[MS1] GeRh₂SiSr (space group No. 8): density of states within about 0.4 eV of the Fermi level = 0.298 states/eV per atom
[BEEF-vdW] Zr2WTi2C5 (space group R-3m): density of states within about 0.4 eV of the Fermi level = 0.260 states/eV per atom
[DFT-HSE06] La4In5Se13 (space group Pbam), on the lattice of La4In5S13: density of states within about 0.4 eV of the Fermi level = 0.122 states/eV per atom
[vdW-DF2] Ga₂Mn₂Si (space group No. 164), magnetic ordering: ferromagnetic: density of states within about 0.4 eV of the Fermi level = 0.582 states/eV per atom, spin polarisation near the Fermi level = 14.85 %, largest spin moment on one atom = 1.991 μB
[DFT-r2SCAN] CoIn₃ (space group No. 136), +1.6% (100) biaxial strain, out-of-plane dimension fixed: density of states within about 0.4 eV of the Fermi level = 0.444 states/eV per atom, energy relative to the unstrained cell = 5.793 meV/atom, mean in-plane stress, positive in tension = 2.759 GPa
[DFT-PBEsol] FeGa (space group No. 221): density of states within about 0.4 eV of the Fermi level = 1.103 states/eV per atom, spin polarisation near the Fermi level = -58.74 %, shear modulus (Hill average) = 90.70 GPa, Young's modulus (Hill average) = 236.2 GPa, highest zone-centre vibration of the computed cell = 265.4 cm⁻¹, largest spin moment on one atom = 0.714 μB
[DFT-PBEsol] WSn3S5Se3 (space group Cm): density of states within about 0.4 eV of the Fermi level = 0.415 states/eV per atom
[SOGGA] AuPd₁₂Sn₃ (space group No. 123), under uniaxial strain of -1% in the [001] direction: density of states within about 0.4 eV of the Fermi level = 0.718 states/eV per atom, energy relative to the unstrained cell = 0.496 meV/atom, uniaxial stress, positive in tension = -0.943 GPa
[BEEF-vdW] Cu₂InSn (space group No. 187): density of states within about 0.4 eV of the Fermi level = 0.342 states/eV per atom
[r2SCAN+D3(BJ)] ZrW3S5Te3 (space group P3m1): density of states within about 0.4 eV of the Fermi level = 0.277 states/eV per atom
[DFT-PBEsol] Ta8Ru3Zn (space group P4/mmm), on the lattice of Zr8Ru3Zn: density of states within about 0.4 eV of the Fermi level = 0.965 states/eV per atom, elastic constant C11 = 131.1 GPa, elastic constant C12 = 119.0 GPa, elastic constant C13 = 68.94 GPa, elastic constant C33 = 21.62 GPa, elastic constant C44 = 40.19 GPa
[SCAN] Pb3TaTi2O9 (space group P-3m1): density of states within about 0.4 eV of the Fermi level = 0.260 states/eV per atom
[DFT-PBEsol] AgCu8In3 (space group R3m): density of states within about 0.4 eV of the Fermi level = 0.369 states/eV per atom
[DFT-PBEsol] CrNb₁₁ (space group No. 65): density of states within about 0.4 eV of the Fermi level = 1.323 states/eV per atom, shear modulus (Hill average) = 26.17 GPa, Young's modulus (Hill average) = 74.99 GPa, Poisson's ratio (Hill average) = 0.433, longitudinal speed of sound in a polycrystal = 5.018 km/s, transverse speed of sound in a polycrystal = 1.730 km/s
[DFT-r2SCAN] BiCrTe₂ (space group No. 166), under 3 GPa: density of states within about 0.4 eV of the Fermi level = 0.294 states/eV per atom, largest spin moment on one atom = 3.099 μB
[DFT-r2SCAN] C₇Mo₂Ta₃V₂ (space group No. 160): density of states within about 0.4 eV of the Fermi level = 0.485 states/eV per atom
[DFT-PBEsol] D024 Pt₃Ti, -2% biaxial strain parallel to (0001) (remark: doubtful: the average over energy may be far from the value at the Fermi level itself, and can even change the other way): density of states within about 0.4 eV of the Fermi level = 0.553 states/eV per atom
[DFT-PBEsol] AlIn₃Sb₄ (space group No. 12), ordered C2/m structure with 46% unlike-atom pairs: density of states within about 0.4 eV of the Fermi level = 0.558 states/eV per atom, energy relative to the C2/m order with 42% unlike pairs = 8.682 meV/atom
[WC] Cr₅CuSe₈ (space group No. 216), +1.2% biaxial strain parallel to (001): density of states within about 0.4 eV of the Fermi level = 0.301 states/eV per atom, spin polarisation near the Fermi level = 92.78 %, largest spin moment on one atom = 3.478 μB
[DFT-PBEsol] HfTiAsSb (space group P63mc): density of states within about 0.4 eV of the Fermi level = 0.658 states/eV per atom
[DFT-PBEsol] indium(III) antimonide (InSb) (space group No. 63), under 1 GPa: density of states within about 0.4 eV of the Fermi level = 0.374 states/eV per atom
[DFT-PBEsol] Ca3FeNb2O9 (space group P-3m1): density of states within about 0.4 eV of the Fermi level = 0.160 states/eV per atom, spin polarisation near the Fermi level = -86.24 %, largest spin moment on one atom = 3.567 μB
[optB88-vdW] AsGa₃N₅Sb₃ (space group No. 156): density of states within about 0.4 eV of the Fermi level = 0.233 states/eV per atom
[DFT-r2SCAN] GaMnRu₂ (space group No. 166): density of states within about 0.4 eV of the Fermi level = 0.529 states/eV per atom, largest spin moment on one atom = 3.080 μB
[rVV10] C₈H₆N₂O₂Te₄ (space group No. 2), -2% biaxial strain parallel to (010): density of states within about 0.4 eV of the Fermi level = 0.098 states/eV per atom, energy relative to the unstrained cell = 1.563 meV/atom, mean in-plane stress, positive in tension = -0.914 GPa
[DFT-PBEsol] manganese silicon nitride (MnSiN₂) (space group No. 166) (remark: not the ground state): density of states within about 0.4 eV of the Fermi level = 0.530 states/eV per atom, largest spin moment on one atom = 2.398 μB
[HISS+SOC] Ag₂CuSn₉ (space group No. 12): density of states within about 0.4 eV of the Fermi level = 0.367 states/eV per atom
[DFT-HSE06] AlAs₄In₆N₃ (space group No. 160): density of states within about 0.4 eV of the Fermi level = 0.258 states/eV per atom
[DFT-r2SCAN] Al₄Au₃Ga₂La₃ (space group No. 8), under +5.4% shear between [001] and [010]: density of states within about 0.4 eV of the Fermi level = 0.477 states/eV per atom, energy relative to the unstrained cell = 5.160 meV/atom, shear stress = 1.424 GPa
[GAM] MgMn₈Ta₃ (space group No. 156): density of states within about 0.4 eV of the Fermi level = 1.044 states/eV per atom, spin polarisation near the Fermi level = 26.97 %, largest spin moment on one atom = 1.814 μB
[DFT-HSE06] AlIn₅P₃Sb₃ (space group No. 38), +2.4% [010] uniaxial strain, lateral dimensions fixed: density of states within about 0.4 eV of the Fermi level = 0.303 states/eV per atom, energy relative to the unstrained cell = 5.259 meV/atom, uniaxial stress, positive in tension = 2.842 GPa
[DFT-r2SCAN] Mn₃Zn₁₁ (space group No. 71), -3% biaxial strain parallel to (001): density of states within about 0.4 eV of the Fermi level = 0.353 states/eV per atom, spin polarisation near the Fermi level = -37.82 %, largest spin moment on one atom = 3.808 μB